DFT results

NbNiPt in C2/c was studied in r²SCAN+SOC, where its density of states within about 0.2 eV of the Fermi level equals 0.687 states/eV per atom. Within MACE-MPA-0 (machine-learned potential), tetragonal MoFeLaC₂ in I4̄m2 is found to have a highest zone-centre vibration of the computed cell of 505.9 cm⁻¹ and an energy of mixing from LaFe2C2 and LaMo2C2 in the I4/mmm structure of 28.02 meV/atom.